First-principles data

[r2SCAN] InAl₃As₄ (P4̄3m), rhodium incorporated on the indium sublattice, ordered alloy (remark: this charge state isn't settled): Bader charge of the Rh atom (defect charge 0) = 0.01 e